First-principles data

Calculations on NaInTiF₆ in P312 with DFT (PBEsol) yield a directional harmonic mean hole mass ⟨1/mh*⟩⁻¹ of 1.420 m0. With DFT (PBEsol), we obtain for LuAgO2 in P63/mmc an electron effective mass m* of 0.50 m0.